DFT results

Crystal  Space group  Case  Theory  Density of states within about 0.2 eV of the Fermi level [states/eV per atom]
Ni₂AuCu₈ (001)  C2/m, monoclinic  11.0 Å film  PBEsol  0.479